Computed values

Calculations on the transition state of the gas-phase ligand exchange Ti(N(CH3)2)3Cp + Si2H6 → TiH(N(CH3)2)2Cp + CH3N(CH3)SiH2SiH3 (along the singlet reaction coordinate) with ωB97X-D3(BJ) yield a magnitude of the imaginary frequency of 95 cm-1 and a total Hirshfeld charge on the first reactant's atoms of 0.21 e.
Calculations on the gas-phase abstraction TS connecting the reactants Ta(CH3)3Cl2 + CF3 to the products Ta(CH2)(CH3)2Cl2 + CHF3 (doublet pathway) with ωB97X-D3(BJ) yield a magnitude of the imaginary frequency of 1739 cm-1, a total Hirshfeld charge on the first reactant's atoms of 0.02 e and a net spin population on the first reactant's atoms of 0.48.